First-principles data

Crystal, Space group, Method, Calculated energy gap [eV]
Cs2SiP2, Ibam, HSE06, 2.01